Crystal & Case & Method & Remark & Calculated mean energy of the lowest majority-spin V d level in the gap above the valence band edge [eV] & Calculated bottom of the lowest majority-spin V d level in the gap (above the valence band edge) [eV] & Calculated top of the lowest in-gap V d level in the majority-spin channel, above the VBM [eV] & Filling of the lowest in-gap V d level (majority spin) [%] & Share on V of the lowest majority-spin V d level in the gap [%] \\
\hline
HfS$_{2}$ in space group P-3m1 doped to 6.2×10²⁰ cm⁻³ with V on the Hf sublattice (4.17% of sites) & layered crystal in bulk form, neutral dopant superlattice, r2SCAN+rVV10 cell parameters of the undoped host, SOC excluded & TASK on r2SCAN+rVV10 geometries & not checked against measurements & 0.23 & 0.17 & 0.29 & 50 & 73 \\